Calculated properties

| Compound | Symmetry | System | Theory | Result |
|---|---|---|---|---|
| LiVP<sub>2</sub>O<sub>7</sub> | #4 | temp. 300 K | r2SCAN+U | frequency at 50% cumulative lattice thermal conductivity 62 cm-1; frequency at 90% cumulative lattice thermal conductivity 159 cm-1 |
| Li2Fe(SO4)2 | P21/c | - | HSE | ε<sub>inf</sub> 2.45; RI 1.57; birefringence 0.016; sub-gap reflectivity R 0.049; electronic polarizability α<sub>e</sub> 11.9 Å³ per formula unit |